First-principles data

formula	case	functional	Hirshfeld group charge of each SiH3 [e]	Hirshfeld group charge of each SiH2 [e]	spin population on each SiH3 group (Hirshfeld)	spin population on each SiH2 group (Hirshfeld)
gaseous n-Si4H10⁺	doublet, cation of: tetrasilane	ωB97X-D3(BJ)	0.25	0.25	0.19	0.31